Simulation summary

An O atom (bonded to 2 Ga and 1 Zn at 1.80 to 2.05 Å) in amorphous Ga-Zn oxide (Ga:Zn = 1:1) (defect-free, quenched sample 6) was studied in LAK on r²SCAN geometries (remark: such values missed their lab check; a learned potential made the glass), where its quadrupole coupling C_Q of ¹⁷O equals 4.66 MHz.
Within r2SCAN, an As vacancy near the interface of Al2O3 on cation-terminated In0.5Ga0.5As(001) (4.9 Å into the In0.5Ga0.5As from interface 1, the upper cation-terminated (001) face of In0.5Ga0.5As against Al2O3) (remark: one site in one model; shallow levels aren't counted; includes a wider rearrangement of the stack) is found to have a stable charge across the gap of In0.5Ga0.5As of 1 e.
The K_Al defect in cubic Al₈SbAs₇ [F4̄3m] (ordered alloy, 16e, As×4 at 2.48 Å on average) was studied in DD-RSH-CAM (remark: a less sure level), where its transition level above valence band (0/-1) equals 0.66 eV and its transition level below conduction band (0/-1) equals 1.12 eV.
Within transition-state theory on rev-vdW-DF2//r²SCAN+rVV10, the etch step (*NH)2(*O)Si(OH) + HF(g) + H2O(g) → (*NH)(*O)SiF(OH) + *NH2 + H2O(g) (HF breaking the Si-N back bond, with H2O as the proton's relay) on a-Si₂N₂O (1.7 NH₂ nm⁻², 3.4 OH nm⁻², 3.4 NH nm⁻²) (at the Si atom initially bonded to two O (1.62, 1.66 Å) and two N (1.70, 1.73 Å), 1.73 Å bond cleaved, 1.18 nm² surface cell) (remark: r2SCAN+rVV10 missed its lab check on barriers; a higher saddle may lie on the way; its edge-sharing tetrahedra may be unusually reactive; one patch of a glass that a learned potential made; one site of one small amorphous model; the surface is metastable, as it has a lower form) is found to have a log10 of the rate constant of crossing the barrier in s⁻¹ (from the adsorbed state, 25 °C) of -10.3, a log10 of the rate constant of crossing the barrier in s⁻¹ (from the adsorbed state, 250 °C) of -1.3 and a log10 of the rate constant of crossing the barrier in s⁻¹ (from the adsorbed state, 600 °C) of 3.3.